SiO2 [I41/amd] | revPBE+D3(BJ) | E − E_rutile 82.41 meV/atom
cassiterite (SnO2), relaxed from the Pnnm structure | PBEsol | E − E_rutile 0.000 meV/atom
GeO2 [Fm-3m] | revPBE+D3(BJ) | E − E_rutile 652.7 meV/atom